* N vacancy in the vicinity of the a-Si3N4/a-Al2O3 interface, a-Si3N4 side, 5.2 Å from interface 2, site with 3 Si nearest neighbors: HISS (remark: one site in one model; the defect moves or rebonds away from this site; its rebonding leaves an atom further out short of a bond; not converged with the cell's size; the same calculation in HSE06 missed its lab check) (+3/-1) charge transition level above the VBM of amorphous Si3N4 3.08 eV
* (-111) surface of HfF4, reaction Hf* + 4 F* + 3 SiCl4(g) → Hf vacancy + HfFCl3(g) + 3 SiFCl3(g) at a top Hf atom (originally bonded to 6 F), 1.78 nm² surface cell: r2SCAN+rVV10 (remark: this method missed its lab check on which materials etch) overall reaction energy, normalised to the number of atoms removed 1.89 eV
* amorphous In-Ga oxide (In:Ga = 1:5), O atom (bonded to 3 Ga; 2.07 Å from the defect) at an O vacancy holding two H (charge +2; as one H on metal and a hydroxyl; the missing O was bonded to 3 Ga; nearest metals Ga at 1.9 Å, Ga at 1.9 Å, Ga at 3.1 Å, Ga at 3.8 Å and Ga at 3.9 Å): r2SCAN (remark: such values missed their lab check; a learned potential made the glass) ¹⁷O quadrupolar coupling constant C_Q 2.56 MHz, quadrupole asymmetry parameter η 0.67
* a-InGaZnO4 (low density, 5.24 g/cc), O atom (bonded to 1 In and 2 Ga; 2.22 Å from the defect) at interstitial H (charge +1; as a hydroxyl; nearest metals Ga at 2.4 Å, Ga at 2.6 Å, In at 2.8 Å, In at 3.1 Å and Zn at 3.3 Å): HSE06 on r2SCAN geometries (remark: such values missed their lab check; a learned potential made the glass; includes a lasting rearrangement of the glass) ¹⁷O quadrupolar coupling constant C_Q 4.47 MHz
* baddeleyite (ZrO2), vacancy-Ga pair (Va_O–Ga_Zr), charge +2, spin 1/2, on the O site with 3 Zr at a mean 2.09 Å, about C1 symmetry, nucleus: Zr with 7 O at 2.04 to 2.30 Å, 4.47 Å from the atom with the most spin: DD-PBE0 on HSE06 geometries (remark: the isotropic part is numerically unsure by about 3 MHz; the isotropic part lacks core polarization) isotropic hyperfine parameter a for zirconium-91 -1.55 MHz
* α-cristobalite SiO2(101) surface with 4.9 single silanol groups per nm², band of the rock of CH3 bonded to Si (mixed with the antisymmetric Si-C stretch of CH3 bonded to Si; the 2nd highest in wavenumber of 3 such; 2 modes per cell) at the reacting site before the step O-SiMe3* + GaMe3 → O-GaMe2* + SiMe4 (earlier: SiMe3(NMe2) binds at O-H and loses NMe2 as HNMe2), cell area 1.6 nm²: PBEsol (remark: not checked against measurements) IIR per cell (E ⊥ surface) 0.0 km/mol
* O-vacancy defect near the interface between HfO2 and GaAs(110), a-HfO2, 3.2 Å from interface 1 = upper GaAs(110) surface in contact with HfO2, 4×Hf coordination: r2SCAN (remark: one site in one model; the same calculation in HSE06 missed its lab check) +1/0 CTL relative to the GaAs VBM 0.25 eV
* aqueous conversion of [TeO(C3H3O4)2(OH)3]⁻ (octahedral, singlet, ligand bound by 2 carboxyl O, protonated at carboxyl O ×2) to [TeO(C3H2O4)(C3H3O4)(OH)2]⁻ (octahedral, singlet, ligand bound by 3 carboxyl O, protonated at carboxyl O), balanced by liquid water; ligand, in any protonation state: malonate: ωB97M-V/SMD//B3LYP-D4 with no outer waters (remark: not checked against measurements) standard ΔG at 25 °C 3.0 kJ/mol